Computed values

Q: What does DD-RSH-CAM give for Rh at the Zr position in ZrO2 (zirconium oxide) [Pca21]?
A: The zero-phonon line energy E_ZPL for capture of a hole by the defect with charge -2 is 4.06 eV, the reorganization energy for hole capture by the q = -2 defect is 1.55 eV, the average phonon energy for hole capture in charge state -2 is 54 meV, the lower bound on the Huang–Rhys factor S for hole capture in charge state -2 is 28.8, the classical hole capture barrier (q = -2) is 1.02 eV and the Eem (radiative h⁺ capture, initial charge -2) is 2.51 eV.

Task: estimate the B2GP-PLYP-D3(BJ)//ωB97X-D3(BJ) result for gaseous GaHF (name: fluorohydridogallium) (remark: not checked against measurements).
Answer: VIE 9.04 eV, ionization energy (adiabatic) 7.90 eV, EA (vertical) 1.26 eV, adiabatic electron affinity Eea 1.64 eV and negative-ion vertical detachment energy 1.91 eV

Q: What does rev-vdW-DF2//r2SCAN+rVV10 give for the reaction OH(surface) + 1/2 F2(g) → F(surface) + 1/2 O2(g) + 1/2 H2(g) on α-cristobalite SiO2(101) with 4.9 single silanols per nm², after replacing 2.5 OH per nm² by F (1.63 nm² cell) (remark: not checked against measurements)?
A: The average reaction energy from zero to this coverage is -0.60 eV.

Task: estimate the r2SCAN+rVV10 result for the band of the C-F stretch of CF bonded to C and two F (mixed with the skeletal bend at C bonded to C and three F; one mode per cell) at the reacting site after the step OH* + CF3COOH → O2CCF3* + H2O on hydroxylated m-HfO2(-111) with 2.3 terminal and 2.3 bridging OH groups per nm² (1.3 nm² per periodic cell) (remark: the product may have lower forms).
Answer: mean length of the bonds involved in the stretch 1.337 angstrom, longitudinal Cartesian force constant between the bonded atoms 25.6 eV/Å² and portion of the band attributable to the stated motion 46 %

Task: estimate the ωB97X-D3(BJ) result for the transition state of the gas-phase reaction HfCp2Cl2 + Si(NH2)4 → Hf(NHSi(NH2)3)CpCl2 + CpH (singlet path; second reactant: a molecular model of an amino group; surface modeled: silicon nitride) (remark: another of the model's groups binds in the highest saddle, which may lie too low).
Answer: bond-breaking Hf···C distance 2.94 angstrom, Mayer bond order (MBO) of the Hf–C bond being broken 0.55, bond-breaking H···N distance 1.40 angstrom, Mayer bond order (MBO) of the H–N bond being broken 0.32, forming Hf–N bond length 2.20 angstrom and Mayer bond index for the forming Hf-N bond 0.71

Task: estimate the HSE06 result for ZrO2:Ta,N (P21/c monoclinic) with 6.25% cation-site Ta and 3.12% anion-site N (no applied stress, one SQS realization with cell contents Zr30Ta2O62N2) (remark: not checked against measurements).
Answer: tr(ε∞)/3 4.66

Task: estimate the detailed balance with unit sticking on rev-vdW-DF2 result for NO adsorbed on Si-terminated tetragonal MoSi2(112) (remark: this method missed its lab check on binding energies; the surface itself rearranges).
Answer: log10(k_des/s⁻¹) at 200 °C -9.2, log10(k_des/s⁻¹) at 300 °C -4.6 and log10(k_des/s⁻¹) at 400 °C -1.4

Q: What does transition-state theory on r2SCAN+rVV10 give for tricarbonyl(cycloheptatriene)molybdenum adsorbed on a full inhibitor layer of acetylacetone (enol) (bound by Hacac → C5H7O2* + ½ H2; 3.3 per nm²), less one molecule per cell, on bare Mo(110) (1.54 nm² cell, gas at 10 Pa) (remark: not checked against measurements; with estimated vibrations)?
A: The log10(equilibrium coverage) of the molecularly adsorbed species at 250 °C, as a fraction of sites and with reactions neglected is -0.6.

Q: What does HSE06 on r2SCAN geometries give for the metal atom (of those within 4 Å) whose 1s level changes most at an O vacancy (charge +2) in amorphous In-Zn oxide (In:Zn = 1:1) (remark: such values missed their lab check, which had only other elements; a learned potential made the glass; some sites aren't minima in HSE06; some sites include a lasting rearrangement of the glass)?
A: The mean absolute nuclear quadrupole coupling constant C_Q of indium-115 across 7 sites where that atom is indium is 278 MHz, the min. absolute ¹¹⁵In QCC (C_Q, 7 In sites) is 186 MHz, the maximum magnitude of the ¹¹⁵In quadrupolar coupling constant C_Q over 7 In sites is 421 MHz and the spread (1 s.d.) in the absolute value of the nuclear quadrupole coupling constant C_Q of ¹¹⁵In among 7 sites where the atom is indium is 83 MHz.

Task: estimate the rev-vdW-DF2//r2SCAN+rVV10 result for dichlorobis(cyclopentadienyl)hafnium adsorbed on a full inhibitor layer of (dimethylamino)trimethylsilane (bound by SiMe3(NMe2) → SiC5H14N* + ½ H2; 1.9 per nm²), less one molecule per cell, on clean ruthenium (0001) surface (in-plane cell area 1.57 nm²) (remark: not checked against measurements).
Answer: adsorption energy of the intact molecule, negative when bound -1.45 eV

Q: What does r2SCAN-D4//ωB97X-D3(BJ) give for ion-pair production in the gas phase (e + PClBr2 → PBr2⁺ + Cl⁻ + e) (remark: not checked against measurements)?
A: The thermodynamic threshold (T = 0 K) is 8.07 eV.

Task: estimate the r2SCAN-D4//ωB97X-D3(BJ) result for ion-pair production in the gas phase (e + BH(OH) → B(OH)⁺ + H⁻ + e) (remark: not checked against measurements).
Answer: thermodynamic threshold (T = 0 K) 11.30 eV

Task: estimate the r2SCAN+rVV10 result for one Zn atom on suspended single-layer 1H-MoS2 with a pair of neighbouring V_S in the upper face (adatom arriving from the upper side, at its relaxed position).
Answer: Bader charge of Zn 0.33 e, site-projected moment of Zn (Hirshfeld scheme) 0.17 Bohr magnetons, total spin moment M_tot 2 Bohr magnetons and minimum Zn–Mo distance 2.60 angstrom

Q: What does ωB97M-V//PBE0-D3(BJ) give for the gas-phase reaction cyclo[CH(SiI3)CHCHCHCH] → cyclo[C(SiI2)CHCHCHCH] + HI (remark: this method missed its lab check on main-group barriers)?
A: The enthalpy barrier at 298 K for one step is 278.8 kJ/mol.

Q: What does HSE06-D3//r2SCAN+rVV10 give for CO2 adsorbed on amorphous InGaZnO4 with 6.9 OH per nm² (coverage 0.86 per nm², intact) (remark: not checked against measurements; one small patch, and a learned potential made the glass; the surface is metastable, as it has a lower form; at best metastable, as a reacted form is lower in r2SCAN+rVV10; a bond of the surface opens)?
A: The E_slab+ads − E_slab − E_ads,free is -0.83 eV.

Q: What does rev-vdW-DF2 give for CF3C(O)CC(O)CF2O/Cu(111)?
A: The net Bader charge of the adsorbate is -1.67 e, the ΔΦ (after minus before adsorption) at one adsorbate per 1.41 nm² is 0.81 eV and the largest harmonic frequency of the adsorbed species is 1454 cm⁻¹.

Q: What does optB88-vdW//r2SCAN+rVV10 give for H2 adsorbed on amorphous Si3N4 with 4.3 NH2 and 4.3 NH per nm², carrying the product of N-H* + RuCp2 → N-Ru(C5H5)* + CpH (in-plane cell area 1.16 nm²) (remark: not checked against measurements; one patch of a glass that a learned potential made; the reference surface relaxed to a lower form; the slab has a lower form)?
A: The adsorption energy of the intact molecule, negative when bound is -0.11 eV.

Task: estimate the r2SCAN molecular dynamics result for the recoil ejection of Cl from the surface of Cl-modified TiN(100) (1.4 Cl nm⁻² added to the bare surface) (one trajectory with 4.477 eV imparted along the outward normal to the topmost atom, Cl, held to the surface by 1 Cl-Ti bond, 0.71 nm² surface cell at 0 K) (remark: the fragment may still share charge with the slab where its flight was stopped).
Answer: atomic-sphere magnetic moment of the Cl at t = 10.5 fs 0.00 Bohr magnetons, atomic-sphere magnetic moment of the Cl at t = 22.88 fs 0.00 Bohr magnetons, atomic-sphere magnetic moment of the Cl at t = 37.06 fs 0.00 Bohr magnetons, atomic-sphere magnetic moment of the Cl at t = 50.33 fs 0.00 Bohr magnetons and atomic-sphere magnetic moment of the Cl at t = 67.17 fs 0.00 Bohr magnetons

Task: estimate the r2SCAN+rVV10 with its own Born charges and ε∞ result for the perovskite polymorph of SrHfO3 (stress-free Pnma structure, pseudocubic axes a ≤ b ≤ c, single domain, 0 K, constant strain).
Answer: static relative permittivity along the a axis 27.3, b-axis static dielectric constant 26.4 and static relative permittivity along the c axis 26.4

Task: estimate the PBE0-D3(BJ)//ωB97X-D3(BJ) result for the gas-phase dissociative ionization e⁻ + TiF4(NH3) → TiF4⁺ + NH3 + 2 e⁻ (remark: not checked against measurements).
Answer: thermodynamic threshold (T = 0 K) 15.04 eV

Task: estimate the r2SCAN result for Hf0.5Zr0.5O2 in the tetragonal P42/nmc phase with 9.38% anion-site N substitution and compensating vacancies on 4.69% of the O sites (no applied stress, one SQS realization with cell contents Hf16Zr16O55N6) (remark: the same calculation in r2SCAN+rVV10 missed its lab check; a more distorted form of the stress-free polar phase is lower).
Answer: ΔE relative to the polar Pca2_1 phase -44.0 meV per formula unit

Task: estimate the ωB97M-V/SMD//B3LYP-D4 result for the second transition state in the aqueous cleavage of the Ti-N bond of Ti(OH)3-NH2 (a cluster model of the oxidised surface of a nitride of Ti) by HO2⁻ (keeping its O-O bond) (3 further explicit waters, etchant at 1 mol/L, a path on which the metal first binds the new group; at this point: Ti-N breaks).
Answer: Wiberg bond order (WBO) of the titanium–nitrogen bond to the leaving group 0.07, IAO charge on the central Ti atom 1.39 e and intrinsic atomic orbital (IAO) charge of the departing nitrogen -0.86 e

Q: What does rev-vdW-DF2 on r2SCAN+rVV10 geometries give for the reaction Si-CH3 + HCl → Si-Cl + CH4 of one molecule with one Si-CH3 bond in Si27C18O45H54 supercell representing low-k OSG (SiCOH) with 2 terminal methyls per 3 Si (one bond chosen as representative, 1.84 Å long, coordination 3 O + 1 C at the attacked Si and 3 H + 1 Si at the leaving C, angles to the bond at that C 107°, 112°, 113°) (remark: the same calculation in r2SCAN+rVV10 missed its lab check on reaction energies; the glass is a bond-switching model)?
A: The E(reacted glass) + E(gas-phase by-product) − E(pristine glass) − E(gas-phase reactant) is -0.99 eV.

Task: estimate the DD-PBE0 result for Cl on O's site in amorphous In-Ga oxide (In:Ga = 2:1) (at an O site originally bonded to Ga at 1.87 Å, Ga at 1.89 Å, In at 2.41 Å, In at 2.47 Å, Fermi level at the conduction band minimum, against ½Cl2 and ½O2) (remark: a learned potential made the glass; not checked against measurements; one site in one model).
Answer: E_f (q = +1) 2.60 eV and E_f (q = -1) 3.33 eV

Q: What does RPBE//rev-vdW-DF2 give for SiClF2 adsorbed on Si/Ti-terminated C54-TiSi2(131) (axes a < b < c) (remark: the same calculation in rev-vdW-DF2 missed its lab check)?
A: The E_form using HF, SiH4, HCl and H2 gases as references is -3.92 eV.

Q: What does LDA give for vacancy-compensated Sc-doped Pca2₁ ZrO2, Sc on 6.25% of cation sites and vacancies on 1.56% of O sites ((111) film, biaxial strain ε = 0%, one quasi-random cation arrangement in a Zr30Sc2O63 cell) (remark: not checked against measurements)?
A: The lattice parameter a is 5.199 angstrom, the cell parameter b is 5.010 angstrom and the lattice constant c is 5.049 angstrom.

Task: estimate the r2SCAN+rVV10//rev-vdW-DF2 result for the reaction CH3NC(CH3)NCH* + O* → CH3NC(CH3)NC* + OH* on Rh(111) (remark: not checked against measurements; the slab's lower magnetic state isn't used).
Answer: ΔrE for separately adsorbed species 0.02 eV

Task: estimate the transition-state theory on optB88-vdW//r2SCAN+rVV10 result for the reaction [C5H14NSi]* + Hf(MeCp)2Me(OMe) → Me* + [C5H14NSi]Hf(MeCp)2(OMe)* (Hf(MeCp)2Me(OMe) = methoxo(methyl)bis(methylcyclopentadienyl)hafnium) at a full inhibitor layer of (dimethylamino)trimethylsilane (bound by SiMe3(NMe2) → SiC5H14N* + ½ H2; 2.0 per nm²) on clean tungsten (110) surface (10 Pa gas pressure, 1.48 nm² cell) (remark: not checked against measurements; from a constrained structure, not a true saddle; other bonds change too; with estimated vibrations).
Answer: base-10 logarithm of the per-site net rate in s⁻¹ at 150 °C, assuming no competing reactions -21.8, base-10 logarithm of the per-site net rate in s⁻¹ at 250 °C, assuming no competing reactions -18.7 and base-10 logarithm of the per-site net rate in s⁻¹ at 350 °C, assuming no competing reactions -16.5

Q: What does transition-state theory on optB88-vdW//r2SCAN+rVV10 (no better than guessing on published processes) give for the initial uptake of tricarbonyl(trimethylenemethane)ruthenium after the inhibitor bis(dimethylamino)dimethylsilane (100 Pa; a layer with a one-molecule gap in each cell wherever it stays, which leaves SiOCH with none) on TiN(111), with a full layer of O in the places of the next N, and H on one O in three versus methylated amorphous SiO2 (a model of SiOCH), with 2.8 Si-CH3 and 1.4 OH per nm² (under 10 Pa of precursor) (remark: r2SCAN+rVV10 missed its lab check on sticking probabilities; first steps on ideal surfaces, not a film's selectivity; one patch of a glass that a learned potential made; the limits are for a further step that takes 1 s or no time; the slab may have a lower form; this approach missed its lab check on selectivity; uptake on SiOCH may be too low; uptake on oxidised TiN is rough)?
A: The log₁₀ of uptake rate on oxidized TiN over SiOCH (lower limit, 250 °C) is -3.7, the log₁₀ of uptake rate on oxidized TiN over SiOCH (lower limit, 350 °C) is -4.9, the upper limit of the base-10 logarithm of the uptake rate on oxidised TiN relative to SiOCH at 250 °C is -2.1 and the upper limit of the base-10 logarithm of the uptake rate on oxidised TiN relative to SiOCH at 350 °C is 0.6.

Task: estimate the ωB97X-D3(BJ) result for gaseous ZnMe(GeH3)⁺ (doublet, cation of: (germyl)(methyl)zinc).
Answer: Hirshfeld charge of the zinc atom 0.55 e, Hirshfeld charge of the methyl ligand 0.10 e, Hirshfeld charge on the germyl ligand 0.35 e, Hirshfeld spin population on the Zn atom 0.15, Hirshfeld-partitioned spin population of the methyl fragment 0.39 and Hirshfeld spin population on the germyl ligand 0.46

Task: estimate the B2GP-PLYP-D3(BJ)//ωB97X-D3(BJ) result for gaseous GaCl3(NMe3) (name: trichloro(trimethylamine)gallium) (remark: not checked against measurements).
Answer: VIE 10.63 eV, ionization energy (adiabatic, cation in loosely held pieces) 9.16 eV, adiabatic electron affinity Eea 0.38 eV and negative-ion vertical detachment energy 2.02 eV

Q: What does r2SCAN+rVV10 give for the reaction Si-OH + HF → Si-F + H2O of one molecule with one Si-OH bond in amorphous SiO2 containing one OH for every six silicon atoms (simulated as Si36O75H6) (mean of representative bonds, n = 3) (remark: barely checked against measurements; the glass is a bond-switching model; probably about 0.2 eV too low, to judge by coupled cluster on molecules; at some sites a higher saddle may lie on the way)?
A: The barrier height ΔE‡ relative to the infinitely separated molecule and glass is 0.59 eV and the activation energy relative to the molecule's lowest-energy state next to the bond is 1.14 eV.